## Cu₃N (space group No. 221), antimony atom occupying a copper lattice site (SbCu), 1 in 24
DFT (LDA) results
remark: doubtful: it includes the strain energy of another functional's geometry
substitution energy E_sub: 1.38 eV

## Sr₂Pt₄CuAl₃ (space group No. 115), indium atom occupying an aluminum lattice site (InAl) (4-fold site), 1 in 12
DFT (LDA) results
remark: doubtful: it includes the strain energy of another functional's geometry
substitution energy E_sub: 0.68 eV

## Ta₅VPt₂ (space group No. 115), nickel atom occupying a platinum lattice site (Ni_Pt), 1 in 8
DFT-PBEsol results
substitution energy E_sub: 1.35 eV

## Sc3CoIn (space group P63/mmc), Fe substituting for Co, 1 in 6
DFT-HSE06 results
substitution energy E_sub: 1.37 eV

## delafossite CuInO₂, nickel atom occupying an indium lattice site (NiIn), 1 in 7
SOGGA11 results
remark: doubtful: it includes the strain energy of another functional's geometry
substitution energy E_sub: 2.25 eV

## Y6As2PTe3 (space group P-1), Cl substituting for Te (site 2 of 2), 1 in 9
r²SCAN+SOC results
remark: doubtful: it includes the strain energy of another functional's geometry
substitution energy E_sub: 0.03 eV

## CdSb₂ (space group No. 164), phosphorus atom occupying an antimony lattice site (PSb), 1 in 18
DFT-r2SCAN results
substitution energy E_sub: 0.35 eV

## Zr₅Sb₃Se (space group No. 193), sulfur atom occupying a selenium lattice site (SSe), 1 in 4
rev-vdW-DF2 results
remark: doubtful: it includes the strain energy of another functional's geometry
substitution energy E_sub: -1.25 eV